{"compound": "Si(100)-(2×1), with one NH2 and one H on each dimer, and every NH2 on the same side of the row", "system": "reaction N-H* + Si2Cl6 → N-Si(SiCl3)Cl2* + HCl (first ligand exchange; SiCl3 = trichlorosilyl), 1.18 nm² cell", "method": "transition-state theory on HSE06-D3(BJ)//r2SCAN+rVV10", "remark": "r2SCAN+rVV10 missed its lab check on barriers; the products lie above the transition state", "log10(k/s⁻¹) from the adsorbed state at 400 °C": 11.3}
{"compound": "amorphous SiO2 with 1.4 free OH per nm²", "system": "etch step (*O)3Si(OH) + HF(g) + HF(g) → (*O)3SiF + HF(g) + H2O(g) (HF replacing OH, with a second HF as the proton's relay), at the Si that starts bonded to O at 1.62, O at 1.63, O at 1.65 and O at 1.66 Å, whose 1.62 Å bond breaks, 1.45 nm² cell", "method": "transition-state theory on RPBE//r2SCAN+rVV10", "remark": "r2SCAN+rVV10 missed its lab check on barriers; a higher saddle may lie on the way; one patch of a glass that a learned potential made; one site of one small amorphous model; the surface is metastable, as it has a lower form", "log10(k/s⁻¹) for barrier crossing from the adsorbed state at 25 °C": -2.1, "log10(k/s⁻¹) for barrier crossing from the adsorbed state at 250 °C": 4.8, "log10(k/s⁻¹) for barrier crossing from the adsorbed state at 600 °C": 8.5}
{"compound": "otherwise H-covered Si(001)-2×1", "system": "reaction PH3(g) → PH2* + H* (dissociative adsorption; PH2 goes to the Si atom and H to the Ge atom) at the two atoms of one dimer (bare Si and bare Ge), 2.36 nm² cell", "method": "transition-state theory on ωB97M-V//r2SCAN+rVV10 with a CCSD(T) cluster correction", "remark": "r2SCAN+rVV10 missed its lab check on barriers", "log10(k/s⁻¹) from the adsorbed state at 800 °C": 8.8, "log10(k/s⁻¹) from the adsorbed state at 1000 °C": 9.4}